Simulation summary

crystal & space group & method & result \\
\hline
ZnFe$_{2}$CrO$_{6}$ & R3 & r2SCAN+U & calculated density 5.42 g/cc; decomposition energy ΔE$_{d}$ (compound minus competing phases) 91 meV atom⁻¹ \\
ordered NiSn$_{0.25}$Ge$_{0.75}$ & Pm & r2SCAN & calculated density 8.37 g/cc; decomposition energy ΔE$_{d}$ (compound minus competing phases) 38 meV atom⁻¹; cohesive energy per atom 4.40 eV per atom; electronic density of states at the Fermi level N(E$_{F}$) 0.31 per eV per atom \\